Computed values

crystal, space group, system, functional, remark, ¹⁷⁷Hf Fermi contact hyperfine interaction [MHz], axial part (A∥ − A_iso)/2 of the ¹⁷⁷Hf hyperfine tensor [MHz]
monoclinic HfO2, P21/c, "Al on Hf's site next to interstitial Cu, charge +3, spin 1/2, about C1 symmetry, nucleus: Hf with 7 O at 2.01 to 2.31 Å, 2.14 Å from the atom with the most spin", PBEsol on HSE06 geometries, the isotropic part lacks core polarization, -15.1, -0.65